{"formula": "EuPd3", "sg": "Pm-3m", "xc": "DFT (PBEsol)", "PBEsol energy gap between non-f states at the valency found in the Hubbard-I limit [eV]": 0.0}